Computed values

| Crystal | Space group | Method | Remark | Result |
|---|---|---|---|---|
| In₂Al₅Sb₇ | R3m, #160 | r²SCAN | - | harmonic mean of the directional hole effective masses 0.196 m₀; G_VRH 29.12 GPa; E_Hill 73.59 GPa; elastic modulus C11 95.62 GPa; elastic modulus C12 32.43 GPa |
| Na₂LiInBr₆ | R3, #146 | GGA-PBEsol | doubtful | harmonic mean of the directional hole effective masses 1.518 m₀ |
| NaAgS | P4/nmm, #129 | r²SCAN | - | harmonic mean of the directional hole effective masses 0.436 m₀ |
| Cs₂CaCd₂S₄ | C2/m, #12 | r²SCAN | - | harmonic mean of the directional hole effective masses 0.940 m₀ |
| BaCdSnO4 | Pmc21 | HSE | - | harmonic mean of the directional hole effective masses 3.343 m₀ |
| RaBe₂AsP | Cmcm, #63 | DFT-LDA | doubtful: the gap is so narrow that the bands may be inverted | harmonic mean of the directional hole effective masses 0.177 m₀ |
| AuAlS₂ | P4₂/m, #84 | TASK | - | harmonic mean of the directional hole effective masses 0.810 m₀ |
| Mg₂ZnS₂Se | Cmc2₁, #36 | r²SCAN | - | harmonic mean of the directional hole effective masses 0.664 m₀ |